Calculated properties

[PET-OMAD-S (machine-learned potential)] B3 C1 La2 (Imm2, No. 44): atomic volume = 13 Å³ per atom
[GGA-PBEsol] Cl2 Cu1 K1 (I4̄2d, No. 122): atomic volume = 23 Å³ per atom